Computed values

[r2SCANh] InAl₃N₃P in Pm, No. 6, under biaxial strain of -0.75% in the (001) plane: calculated smallest direct gap = 0.755 eV
[DFT-PBEsol] Sc₂InGaN₄ in R3m, No. 160, +1.6% axial strain in the [0001] direction: volume = 11.2 Å³ per atom
[MACE-MPA-0 (machine-learned potential)] L10 FePt in P4/mmm, No. 123: lowest optical phonon at the zone centre (negative if imaginary) = 146.1 cm⁻¹
[DFT-r2SCAN] InHCl in I4/mmm, at 2 GPa (remark: doubtful: two programs disagree under PBEsol): volume = 21.8 Å³ per atom
[EAM (force field)] AgAl₅ in C2/m, No. 12: volume = 16.6 Å³ per atom
[vdW-DF2] Nb₈Au in I4/mmm, No. 139: density of states within about 0.2 eV of the Fermi level = 0.987 states/eV per atom
[DFT-PBEsol] TiAu₄ in I4/m, No. 87, under biaxial strain of +2.4% in the (110) plane (remark: doubtful: the average over energy may be far from the value at the Fermi level itself, and can even change the other way): density of states within about 0.2 eV of the Fermi level = 0.713 states/eV per atom
[DFT-PBEsol] Y₂ScAl₆ in P6/mmm, No. 191: volume = 19.6 Å³ per atom
[DFT-r2SCAN] NbVB8 in C2/m, at 3 GPa: lowest optical phonon at the zone centre (negative if imaginary) = 232.9 cm⁻¹
[GW (G0W0@r2SCAN)] Sr3CaCl8 in Pm-3m: calculated band gap = 7.57 eV
[DFT (LDA)] MoMnFeAl in P4mm: calculated band gap = 0.00 eV
[DFT-r2SCAN] Lu₃AlC in Pm-3m, No. 221, lattice parameters set to Sc₃AlC values: density of states within about 0.2 eV of the Fermi level = 0.158 states/eV per atom
[DFT-PBEsol] CdInAlO₄ in Imma, No. 74: static dielectric constant = 11.0
[DFT-PBEsol] Rb₂TlI₃ in Immm, No. 71, under biaxial strain of -1.5% in the (001) plane: lowest optical phonon at the zone centre (negative if imaginary) = 26.50 cm⁻¹
[SevenNet-l3i5 (machine-learned potential)] Hf₂TiCN₂ in Imm2, No. 44: bulk modulus = 240 GPa
[DFT-HSE06] CsRb₂Ir₃S₆ in Cm, No. 8, under biaxial strain of -2% in the (001) plane: calculated smallest direct gap = 2.450 eV, energy relative to the unstrained cell = 11.09 meV/atom, mean in-plane stress, positive in tension = -4.202 GPa